DFT results

r²SCAN run on InNi3Ca3 [Cmcm] finished: DOS at the Fermi level = 0.52 per eV per atom
r²SCAN+rVV10 run on SnInSe2 [R-3m] finished: DOS at the Fermi level = 0.46 per eV per atom
r²SCAN run on Ir2PuSi2 [P4/nmm] finished: DOS at the Fermi level = 0.78 per eV per atom
r²SCAN run on Ir5V4Ti [Pmma] finished: DOS at the Fermi level = 0.52 per eV per atom
r²SCAN+rVV10 run on Rb8O5 [C2/m] finished: DOS at the Fermi level = 0.63 per eV per atom
r²SCAN run on Co2BaGeP [I4mm] finished: DOS at the Fermi level = 0.41 per eV per atom
r²SCAN run on Ga2Th3 [P4/mbm] finished: DOS at the Fermi level = 1.01 per eV per atom
r²SCAN+U run on Ni2Ag4F9 [C2/c] finished: DOS at the Fermi level = 0.47 per eV per atom
r²SCAN run on Dy5Si3C [P6_3/mcm] finished: DOS at the Fermi level = 0.73 per eV per atom
r²SCAN run on Pd3Ag3Se8 [R-3m] finished: DOS at the Fermi level = 0.64 per eV per atom
r²SCAN run on Cu3RuCa2Ge4 [P-4m2] finished: DOS at the Fermi level = 0.49 per eV per atom
r²SCAN run on Ca3Zn2Si3 [Cmcm] finished: DOS at the Fermi level = 0.32 per eV per atom